Calculated properties

Pt2WMg in P4/mmm, Cd_Mg center, 1 in 8 by HSE -> ΔE_sub 0.7 eV
GaZn2CaSi in I-4m2, Pb_Ga center, 1 in 5 by HSE (remark: doubtful) -> ΔE_sub 0.9 eV
YAl6 in P4/nbm, Zr substituting for Y, 1 in 4 by HSE -> ΔE_sub 0.9 eV
PtZrSe2Te2 in P3m1, Bi_Se center (next to 3 Zr), 1 in 8 by MACE-MPA-0 (machine-learned potential) (remark: doubtful: it includes the strain energy of another functional's geometry) -> ΔE_sub 2.3 eV
2Ha-TaSe2, Ru_Ta center, 1 in 8 by PET-OMat-S (machine-learned potential) (remark: doubtful: it includes the strain energy of another functional's geometry) -> ΔE_sub 0.7 eV
W3MoS5Te3 in P3m1, Se substituting for Te (site 1 of 3), 1 in 9 by HSE (remark: doubtful: it includes the strain energy of another functional's geometry) -> ΔE_sub -0.9 eV
Al4Ga4N7P in Pm, Pb_Al center (site 1 of 4), 1 in 8 by HSE (remark: doubtful: it includes the strain energy of another functional's geometry) -> ΔE_sub 5.9 eV
TlSmS2 in R-3m, La_Sm center, 1 in 7 by GGA-PBEsol -> ΔE_sub -0.6 eV